Simulation summary

ordered Ga<sub>1.5</sub>Al<sub>0.5</sub>O<sub>3</sub> (P-1), Al vacancy (VAl), Δμ at the growth limit of lowest defect ΔH<sub>f</sub> by r²SCAN with HSE06 band edges → formation energy E<sub>f</sub> of the defect with charge +2 for a Fermi level at the top of the valence band 4.34 eV, formation energy E<sub>f</sub> of the defect with charge +1 for a Fermi level at the top of the valence band 5.35 eV, formation energy E<sub>f</sub> of the defect with charge -2 for a Fermi level at the top of the valence band 9.71 eV, formation energy E<sub>f</sub> of the defect with charge -3 for a Fermi level at the top of the valence band 12.38 eV
ordered ZnSiAs<sub>1.5</sub>P<sub>0.5</sub> (C2), O at the As position (OAs), 2a site, fractional coordinates 0, 0.27, 0, growth limit where the defect forms most readily by r²SCAN with HSE06 band edges → formation energy E<sub>f</sub> of the defect with charge +1 for a Fermi level at the top of the valence band 1.38 eV, formation energy E<sub>f</sub> of the defect with charge 0 for a Fermi level at the top of the valence band 3.07 eV, formation energy E<sub>f</sub> of the defect with charge -1 for a Fermi level at the top of the valence band 3.73 eV
ordered Mg<sub>0.75</sub>Hg<sub>0.25</sub>S (P-43m), Hg-on-Mg antisite defect (HgMg), Δμ at the growth limit of lowest defect ΔH<sub>f</sub> by r²SCAN with HSE06 band edges → formation energy E<sub>f</sub> of the defect with charge +2 for a Fermi level at the top of the valence band -0.71 eV, formation energy E<sub>f</sub> of the defect with charge 0 for a Fermi level at the top of the valence band 0.08 eV, formation energy E<sub>f</sub> of the defect with charge -1 for a Fermi level at the top of the valence band 3.91 eV
clinopyroxene MgGeO<sub>3</sub>, Mg self-interstitial (Mg<sub>i</sub>), Δμ at the growth limit of lowest defect ΔH<sub>f</sub> by r²SCAN with HSE06 band edges (remark: further charges may be stable) → formation energy E<sub>f</sub> of the defect with charge +2 for a Fermi level at the top of the valence band -1.82 eV, formation energy E<sub>f</sub> of the defect with charge +1 for a Fermi level at the top of the valence band 1.57 eV, formation energy E<sub>f</sub> of the defect with charge 0 for a Fermi level at the top of the valence band 4.27 eV
Li<sub>4</sub>UO<sub>5</sub> (I4/m), Li vacancy (VLi), Δμ at the growth limit of lowest defect ΔH<sub>f</sub> by r²SCAN with HSE06 band edges (remark: further charges may be stable) → formation energy E<sub>f</sub> of the defect with charge +1 for a Fermi level at the top of the valence band 2.47 eV, formation energy E<sub>f</sub> of the defect with charge 0 for a Fermi level at the top of the valence band 2.03 eV, formation energy E<sub>f</sub> of the defect with charge -1 for a Fermi level at the top of the valence band 2.87 eV
BaMoO3(SeO3) (P21/c), N on O's site, site 4e at 0.06 0.02 0.23, in the growth that favours it most by r²SCAN with HSE06 band edges (remark: further charges may be stable) → formation energy E<sub>f</sub> of the defect with charge +3 for a Fermi level at the top of the valence band 0.24 eV, formation energy E<sub>f</sub> of the defect with charge +2 for a Fermi level at the top of the valence band 1.37 eV, formation energy E<sub>f</sub> of the defect with charge +1 for a Fermi level at the top of the valence band 2.42 eV, formation energy E<sub>f</sub> of the defect with charge 0 for a Fermi level at the top of the valence band 4.39 eV, formation energy E<sub>f</sub> of the defect with charge -1 for a Fermi level at the top of the valence band 6.36 eV
wurtzite-stannite Ag<sub>2</sub>ZnSiS<sub>4</sub>, P at the Si position (PSi), Δμ at the growth limit of lowest defect ΔH<sub>f</sub> by r²SCAN with HSE06 band edges → formation energy E<sub>f</sub> of the defect with charge +1 for a Fermi level at the top of the valence band -0.23 eV, formation energy E<sub>f</sub> of the defect with charge 0 for a Fermi level at the top of the valence band 1.63 eV, formation energy E<sub>f</sub> of the defect with charge -1 for a Fermi level at the top of the valence band 3.24 eV
CuPt-ordered InGaP2 (R3m), Mg on Ga's site, in the growth that favours it most by r²SCAN with HSE06 band edges → formation energy E<sub>f</sub> of the defect with charge 0 for a Fermi level at the top of the valence band 0.92 eV, formation energy E<sub>f</sub> of the defect with charge -1 for a Fermi level at the top of the valence band 0.96 eV